First-principles data

According to r2SCAN, the (100) surface of HfV2O7 [Pa-3] has an ionization energy of 8.8 eV.
According to r2SCAN+rVV10, the (111) surface of Ca2RuH6 [Fm-3m] has an ionization energy of 4.1 eV.
At the r2SCAN level, the (001) surface plane of ordered Hg0.5Cd0.25Zn0.25S [I-42m] shows an ionization energy of 5.9 eV.
At the r2SCAN level, the (10-10) surface plane of Zn2CuErO4 [P-3m1] (remark: 4f levels left out) shows an ionization energy of 4.6 eV.
At the r2SCAN level, the (0001) surface plane of Be2BO3F [R-3c] shows an ionization energy of 9.0 eV.
According to r2SCAN, the (010) surface of CaMgSnSiP4 [Pc] has an ionization energy of 4.8 eV.
According to r2SCAN, the (100) surface of LiSrBiMoO6 [Pna21] has an ionization energy of 7.0 eV.
According to r2SCAN, the (010) surface of Ba3Au(PF6)8 [Fmm2] has an ionization energy of 6.7 eV.
At the r2SCAN+rVV10 level, the (0001) surface plane of CaC2S2O6F6 [R-3] shows an ionization energy of 8.3 eV.
At the r2SCAN+rVV10 level, the (10-10) surface plane of 2H-AlAuO2 [P63/mmc] shows an ionization energy of 4.8 eV.
At the r2SCAN level, the (310) surface plane of BeBCN3 [C2221] shows an ionization energy of 6.4 eV.
According to r2SCAN+U, the (110) surface plane of Fe4Nd2Ba2O11 [Cmmm] (remark: 4f levels left out) has an ionization energy of 4.0 eV.
At the r2SCAN level, the (100) surface plane of LiSiBO4 [I-4] shows an ionization energy of 7.8 eV.
According to r2SCAN, the (110) surface plane of Sr3B2N4 [Pm-3m] has an ionization energy of 2.7 eV.
At the r2SCAN level, the (11-20) surface of Al2TeO6 [P-31m] shows an ionization energy of 8.0 eV.
According to r2SCAN, the (001) surface plane of Zr4BaN6 [P21/m] has an ionization energy of 1.5 eV.